{"compound": "5-layer stack of MoS2 in AbA BcB CaC AcA BaB stacking", "system": "site letters run upward through the stack, cations lowercase and anions uppercase", "method": "HSE06 on r²SCAN+rVV10 geometries", "remark": "not checked against measurements", "VBM at Γ relative to the vacuum level above [eV]": -5.727, "fraction of the VBM probability density in layer 1 from the bottom [%]": 3, "fraction of the VBM probability density in layer 2 from the bottom [%]": 21, "fraction of the VBM probability density in layer 3 from the bottom [%]": 40, "fraction of the VBM probability density in layer 4 from the bottom [%]": 30, "fraction of the VBM probability density in layer 5 from the bottom [%]": 6}
{"compound": "two-atom system of uncharged S and Pd in free space", "system": "lowest-energy state found, classical scattering from the repulsive branch, as a function of c.m. collision energy", "method": "scalar-relativistic Hartree-Fock", "remark": "not checked against measurements", "diffusion cross-section Q⁽¹⁾ at E = 100 eV [Å²]": 3.68, "diffusion cross-section Q⁽¹⁾ at E = 300 eV [Å²]": 2.33, "diffusion cross-section Q⁽¹⁾ at E = 1000 eV [Å²]": 1.23, "diffusion cross-section Q⁽¹⁾ at E = 3000 eV [Å²]": 0.597}
{"compound": "low-density amorphous InGaZnO4 (4.75 g/cm³)", "system": "Zn atom (neighbours O at 1.84, 1.90 and 1.95 Å; nearest metal In at 2.89 Å; 2.28 Å from the defect) at an O vacancy (charge +2; the missing O was bonded to 1 In, 1 Ga and 1 Zn; nearest metals Zn at 2.3 Å, In at 3.3 Å, Ga at 3.3 Å and In at 3.6 Å)", "method": "r²SCAN", "remark": "not checked against measurements; a learned potential made the glass; without the cell's charged background, about 0.2 eV higher per unit of positive charge; with the core hole its sign may differ", "initial-state ΔBE(Zn 1s) vs. the Zn mean in the defect-free film [eV]": 0.76, "initial-state chemical shift of the Zn 1s XPS binding energy from the same atom's defect-free value [eV]": 0.92}
{"compound": "gas-phase reaction PBr3 + NH3 → PBr2(NH2) + HBr", "method": "PBE0-D3(BJ)", "remark": "not checked against measurements", "ΔH_298K for the reaction [kJ mol⁻¹]": 8.1, "reaction entropy ΔSr (298 K, 1 bar) [J/(mol K)]": 9}
{"compound": "amorphous oxide with a metal composition of In:Ga:Zn = 1:3:2", "system": "O atom (neighbours Ga at 1.85 Å (which has 4 O), Ga at 1.85 Å (4 O), Zn at 1.89 Å (3 O); 2.84 Å from the defect) at an O vacancy (charge 0; the missing O was bonded to 2 Ga and 1 Zn; nearest metals Ga at 1.5 Å, Ga at 1.8 Å, Zn at 2.7 Å, Ga at 3.4 Å and Zn at 3.5 Å), broadening = 1 eV, energy calibrated to expt. ZnO peak", "method": "LAK with a full core hole on r²SCAN geometries", "remark": "such values missed their lab check; a learned potential made the glass", "oxygen K-edge photoabsorption onset (defined by σ reaching 0.25 Mb) [eV]": 532.90, "absorption-weighted mean photon energy ⟨E⟩ at the O K edge from 528 to 548 eV [eV]": 538.68, "oxygen K-edge absorption peak energy (1st of 2 peaks) [eV]": 535.4, "energy of the 2nd of 2 peaks in the O K-edge XANES [eV]": 547.1}
{"compound": "baddeleyite-type hafnium oxide", "system": "Ta_Hf, charge 0, spin 1/2, about C1 symmetry, nucleus: O with 1 Ta at 2.01 Å and 2 Hf at 2.07 to 2.13 Å, 2.01 Å from the atom with the most spin", "method": "HSE", "isotropic ¹⁷O hyperfine constant A_iso [MHz]": 4.52, "¹⁷O dipolar hyperfine coupling T (A∥ = a_iso + 2T) [MHz]": -3.09, "quadrupolar coupling constant χ of oxygen-17 [MHz]": -1.54, "EFG asymmetry parameter η": 0.87, "Voronoi spin population of the atom [electrons]": 0.031, "integrated s spin density inside the atomic PAW sphere [electrons]": -0.001}
{"compound": "iridium", "space_group": "Fm-3m", "system": "Li diffusion via vacancies, Ir-site substitutional–vacancy pair, vacancy also on the Ir site", "method": "optB86b-vdW on r²SCAN geometries", "remark": "not checked against measurements", "3D migration barrier [eV]": 2.30, "highest transition-state energy among the impurity hops, referenced to the ground-state impurity–vacancy complex [eV]": 0.71, "binding energy of the solute–vacancy pair (positive values mean binding) [eV]": -0.08}
{"compound": "Ru(CH3C(O)CHC(CH2)O)(acac)2 adsorbed on Ru(0001)", "system": "acac: acetylacetonate", "method": "rev-vdW-DF2", "remark": "close to its periodic image, so may depend on the cell's size", "r_max(Ru–O), adsorbate-internal bonds [Å]": 2.12, "intra-adsorbate C–H bond length [Å]": 1.17}
{"compound": "gas-phase dissociation Ru(allyl)(CO) → Ru(CO) + allyl", "method": "B2GP-PLYP-D3(BJ)//ωB97X-D3(BJ)", "remark": "not checked against measurements", "bond strength (BDE, 0 K) [eV]": 3.02}
{"compound": "reaction Al(CH3CH(CH2)CH3)(EtCp)* → Al(EtCp)* + CH3CH(CH2)CH3* on Al/Ir-terminated IrAl(110)", "method": "harmonic transition-state theory on r²SCAN+rVV10//rev-vdW-DF2", "remark": "the same calculation in rev-vdW-DF2 missed its lab check on barriers; a much lower path may exist", "lg(k_fwd/s⁻¹) at 200 °C": -4.8, "lg(k_fwd/s⁻¹) at 300 °C": -1.5, "lg(k_fwd/s⁻¹) at 400 °C": 0.8, "300 °C reverse rate constant per site at unit coverages, log10(k/s⁻¹)": 0.0}
{"compound": "SiI2 adsorbate on Ru/Si-terminated RuSi(110) in the CsCl structure", "method": "r²SCAN+rVV10//rev-vdW-DF2", "remark": "the same calculation in rev-vdW-DF2 missed its lab check; some starts fell apart, so it may be short-lived", "ΔE_ads (negative for stable adsorption) [eV]": -2.92, "E_form (ref. HI(g), SiH4(g), H2(g)) [eV]": -2.74}
{"compound": "H3O⁺-promoted hydrolysis of the Si–N bond of the Si3N4 model cluster Si(NH2)(OH)2-NH2 in water", "system": "extra explicit waters: 3, etchant: 1 M, mechanism: associative", "method": "ωB97M-V/SMD//B3LYP-D4", "remark": "this method missed its lab check; ωB97M-V's Si-N barriers are far below those from measured etch rates", "free energy of activation ΔG_act (25 °C, max. rise from reactants or any prior minimum) [kJ mol⁻¹]": 29.2, "log10 of the Eyring rate constant per bond (s⁻¹) at 25 °C and 1 M etchant": 7.7}
{"compound": "reaction WOF4(g) + 5/2 Si2H6(g) → WSi2(s) + 2 SiF2(g) + SiO(g) + 15/2 H2(g)", "method": "ωB97M-V with measured sublimation enthalpies and rev-vdW-DF2's formation energy of the solid", "remark": "this method missed its lab check", "ΔH_rxn(298 K) [eV]": -1.64}
{"compound": "gas-phase reaction [Be(NEt2)2]2 → 2 Be(NEt2)2", "method": "r²SCAN-D4//PBE0-D3(BJ)", "remark": "not checked against measurements", "298 K dissociation enthalpy [kJ mol⁻¹]": 199.8}
{"compound": "Ga-doped tetragonal (P42/nmc) Hf0.5Zr0.5O2 with Ga on 18.8% of cation sites and compensating vacancies on 4.69% of O sites", "system": "stress-free, Hf13Zr13Ga6O61 SQS supercell, one configuration", "method": "r²SCAN+rVV10", "remark": "not checked against measurements; the tetragonal cell is distorted, and is tetragonal only on average", "pseudocubic short-axis length [Å]": 5.029, "intermediate edge length of the pseudocubic cell [Å]": 5.070, "largest pseudocubic lattice parameter [Å]": 5.169}
{"compound": "Si vacancy near the interface of SiO2 on Si(001) under 1.5% biaxial tension", "system": "7.6 Å into Si from interface 1, 4-fold Si-coordinated site", "method": "HSE", "remark": "one site in one model; one charge is only metastable; the defect moves or rebonds away from this site; this method missed its lab check", "defect level (-1/-2) above EV of silicon [eV]": 0.94, "(-1/-2) charge transition level below the CBM of Si [eV]": -0.07, "defect level (-1/-2) above EV of a-SiO2 [eV]": 4.44, "Ec − E(-1/-2), amorphous SiO2 [eV]": 3.03}
{"compound": "Si2N2O on Si(001)", "system": "Si dangling bond (backed by three Si, a centre of the Pb family) near the interface, 0.8 Å into the Si from interface 1, total charge 0, reaction: Si• + HF → Si-F + H", "method": "r²SCAN+rVV10 + transition-state theory with a kT/h prefactor", "remark": "one path at one site in one model; the released atom ends up bonded, not free; an end point may not be fully relaxed; not checked against measurements", "log10(k_reverse [s⁻¹]) at 125 °C, incl. ZPE": -8.7, "log10(k_reverse [s⁻¹]) at 400 °C, incl. ZPE": 0.3}
{"compound": "gas-phase silyl group transfer between TiI4 and SiH4 producing Ti(SiH3)I3 and HI", "method": "ωB97M-V//ωB97X-D3(BJ)", "remark": "not checked against measurements", "ΔH‡(298 K) relative to separated reactants on the singlet surface [kJ mol⁻¹]": 181.0}
{"compound": "amorphous Al2O3 with 7.2 OH per nm²", "system": "Mo(CO)6 adsorbed on a full inhibitor layer of trichloro(propyl)silane (bound by Si(nPr)Cl3 + H* → SiC3H7Cl2* + HCl; 2.7 per nm²), less one molecule per cell,, 1.11 nm² cell", "method": "transition-state theory on rev-vdW-DF2//r²SCAN+rVV10", "remark": "not checked against measurements; one patch of a glass that a learned potential made; the slab has a lower form; with estimated vibrations", "activation energy of non-dissociative desorption at 250 °C (Arrhenius) [eV]": 0.56, "log10(k_des/s⁻¹) for molecular desorption at 150 °C": 9.8, "log10(k_des/s⁻¹) for molecular desorption at 250 °C": 11.1, "log10(k_des/s⁻¹) for molecular desorption at 350 °C": 11.9}
{"compound": "pristine TiN(100)", "system": "surface Ti atom (bonded to 5 N, and to N of the adsorbate; 0.1 Å below the adsorbate-free surface's top heavy atom) beside intact adsorbed 1,2,4-triazole, coverage 0.86 × 10¹⁴ cm⁻²", "method": "r²SCAN on r²SCAN+rVV10 geometries", "initial-state Bader charge of Ti (no core hole) [e]": 1.86, "Bader charge of Ti with the core hole (hole charge included) [e]": 1.49}
{"compound": "C on the Si site at the Σ11 (113)[1-10] symmetric tilt grain boundary in fluorite NiSi2", "system": "0.72 nm² per solute atom", "method": "RPBE", "remark": "not checked against measurements", "Rice-Wang ΔW_sep per solute, no solute migration to a better surface site after cleavage (< 0 embrittling) [eV]": 0.62}
{"compound": "Br in place of one Cu atom in the top plane of the Cu(111) surface", "system": "Br relaxes off the site", "method": "rev-vdW-DF2", "z(Br) − z(top atoms of clean surface) [Å]": 1.86, "Br offset from the lattice site [Å]": 2.27, "distance between Br and the closest Cu atom [Å]": 2.42, "Bader charge on Br [e]": -0.42, "largest atomic displacement in the host lattice [Å]": 0.05}
{"compound": "SiH2N(CH3)2 adsorbed on Si-terminated ZrSi2(021) (axes c < a < b)", "method": "RPBE//rev-vdW-DF2", "remark": "the same calculation in rev-vdW-DF2 missed its lab check", "reaction energy of formation from gaseous CH4, NH3, SiH4 and H2 [eV]": 1.59}
{"compound": "the reaction SiH2I2* → SiH2I* + I* on Co/Si-terminated CoSi(100)", "method": "RPBE//rev-vdW-DF2", "remark": "an adsorbate has partly split; it probably has a faster way to split", "energy barrier for the surface reaction from the adsorbed initial state [eV]": 0.12}
{"compound": "cubic Y2O3", "space_group": "Ia-3", "system": "interstitial Au", "method": "HSE", "remark": "a lower state may be missing; spin-orbit coupling matters here, and is left out; the carriers may be the host's own; less sure for a partly filled d or f shell; the host's gap may be too narrow; this method missed its lab check", "transition level ε(+1/+3) measured from the VBM [eV]": 1.21, "transition level ε(+1/+3) measured down from the CBM [eV]": 4.45}
{"compound": "reduction half-reaction [V(OH)2(H2O)4]⁺ + H⁺ + e⁻ ⇌ [V(OH)(H2O)5]⁺ in aqueous solution", "method": "PBE0-D3(BJ)/SMD//B3LYP-D4 with 12 explicit outer waters", "remark": "the method's mean absolute error on like measurements is 0.19 V", "standard electrode potential relative to the standard hydrogen electrode (SHE) [V]": -0.27}
{"compound": "HfBr4 adsorbed on bare θ-TaN(0001), ending in Ta", "system": "coverage 1.12 per nm², reacted: split into HfBr2 (on Ta) and 2 × Br (on Ta), 2 Br-Hf bonds opened", "method": "r²SCAN+rVV10", "remark": "this method missed its lab check; the surface is metastable, as it has a lower form; other products may be lower", "reactive adsorption energy relative to the gas-phase molecule (negative = exothermic) [eV]": -5.14}
{"compound": "gas-phase reaction WCl4(NH2)2 → WCl4(NH2) + NH2", "method": "r²SCAN-D4//PBE0-D3(BJ)", "remark": "not checked against measurements", "bond strength as the dissociation enthalpy at T = 298 K [kJ mol⁻¹]": 215.2}
{"compound": "ligand redistribution TiBr4(g) + SiH2Cl2(g) → TiHBr3(g) + SiHBrCl2(g)", "method": "transition-state theory with Eckart tunneling on CCSD(T)//ωB97X-D3(BJ)", "remark": "not checked against measurements; part of the path wasn't followed, so the barrier may be higher; its basis overbinds saddles with such heavy atoms, so the barrier is probably too low", "log10 k at 100 °C (high-pressure limit, k in cm³ molecule⁻¹ s⁻¹)": -30.5, "log10 k at 200 °C (high-pressure limit, k in cm³ molecule⁻¹ s⁻¹)": -27.2, "log10 k at 300 °C (high-pressure limit, k in cm³ molecule⁻¹ s⁻¹)": -25.0, "log10 k at 400 °C (high-pressure limit, k in cm³ molecule⁻¹ s⁻¹)": -23.4}
{"compound": "α-cristobalite SiO2(101) with 4.9 Q3 silanols (single Si-OH) per nm²", "system": "reaction O-Zr(C5H5)(NMe2)2* + H → O-Zr(C5H5)(NMe2)* + HNMe2 (ligand's removal by a hydrogen atom; following O-H* + ZrCp(NMe2)3 → O-Zr(C5H5)(NMe2)2* + HNMe2; the grafted Zr is bonded to one O of the surface), in-plane supercell area 1.63 nm²", "method": "transition-state theory on HSE06-D3(BJ)//r²SCAN+rVV10", "remark": "not checked against measurements; the surface has already gained unpaired spins", "log10 of the surface reaction rate constant in s⁻¹, starting from the adsorbed state, at 100 °C": 11.7, "log10 of the surface reaction rate constant in s⁻¹, starting from the adsorbed state, at 200 °C": 12.0}
{"compound": "SiHCl adsorbate on the Si/Ti-terminated Ti5Si3(0001) facet", "method": "r²SCAN+rVV10//rev-vdW-DF2", "remark": "the same calculation in rev-vdW-DF2 missed its lab check; run without spin, with rev-vdW-DF2's change with spin added; the program warned about an electronic state", "E_form (ref. SiH4(g), HCl(g), H2(g)) [eV]": -2.66}
{"compound": "gaseous ReI(CO)5", "method": "ωB97M-V//PBE0-D3(BJ)", "multiplicity of the most stable spin state": 1}